Calculated properties

Within HISS, the (11-20) surface of Zr3NbN4 (R-3m) (6.4 Å film) (remark: doubtful: it includes the strain energy of another functional's geometry) is found to have a surface energy γ of 2.88 J/m². Within r2SCAN, the (110) surface of Co4Ni3 (Immm) (10.0 Å film) is found to have a surface energy γ of 2.25 J/m². The (100) surface of TiCoGe2 (P4/nmm) (3.7 Å film) was studied in HSE06 (remark: doubtful: it includes the strain energy of another functional's geometry), where its surface energy γ equals 1.47 J/m². The (100) facet of UCoP2 (P4/nmm) (film thickness 5.5 Å) was studied in MACE-MPA-0 (machine-learned potential), where its surface energy γ equals 1.53 J/m². The (110) facet of Ta5W3 (P4/mmm) (film thickness 9.1 Å) was studied in EAM (force field), where its surface energy γ equals 2.13 J/m². Within MS2, the (10-10) facet of YbMgSn (P-62m) (film thickness 19.5 Å) (remark: doubtful: it includes the strain energy of another functional's geometry) is found to have a surface energy γ of 1.08 J/m². Within r2SCAN, the (10-10) facet of NbCrSi (P-62m) (film thickness 22.8 Å) (remark: doubtful) is found to have a surface energy γ of 2.57 J/m². The (111) facet of K2IrBr6 (Fm-3m) (film thickness 11.7 Å) was studied in PBEsol, where its surface energy γ equals 0.08 J/m². The (110) facet of CaBi (P4/mmm) (film thickness 13.1 Å) was studied in LDA (remark: doubtful: it includes the strain energy of another functional's geometry), where its surface energy γ equals 0.60 J/m². Within N12, the (001) facet of KGeTe3 (P-1) (film thickness 19.6 Å) (remark: doubtful: it includes the strain energy of another functional's geometry) is found to have a surface energy γ of 0.19 J/m². Within HSE12s, the (001) facet of Pd3CuZn (Cmcm) (film thickness 8.1 Å) (remark: doubtful: it includes the strain energy of another functional's geometry) is found to have a surface energy γ of 1.34 J/m². Within r2SCAN+D3(BJ)-ATM+SOC, the (11-20) facet of LuTeH (P-6m2) (film thickness 3.9 Å) is found to have a surface energy γ of 0.63 J/m². The (110) facet of La2AgCu (P4/mmm) (film thickness 5.2 Å) was studied in PET-OMAD-S (machine-learned potential), where its surface energy γ equals 0.73 J/m². The (100) facet of BaCaLa (P4/nmm) (film thickness 9.8 Å) was studied in HSE06 (remark: doubtful: it includes the strain energy of another functional's geometry), where its surface energy γ equals 0.51 J/m². The (11-20) facet of SrPdF6 (R-3m) (film thickness 10.9 Å) was studied in optB88-vdW (remark: doubtful: it includes the strain energy of another functional's geometry), where its surface energy γ equals 0.39 J/m². Within MACE-MPA-0 (machine-learned potential), the (10-10) surface of CdGa2HfO6 (P-3m1) (5.9 Å film) is found to have a surface energy γ of 0.42 J/m².